Computed values

TiNbMo2Al12 (I4/mmm) | rev-vdW-DF2 | D(E) averaged from about 0.4 eV below to about 0.4 eV above EF 0.385 states/eV per atom
Al5P3AsSb (11-20) (R3m), 4.0 Å film | DFT-HSE06 | electron affinity 3.53 eV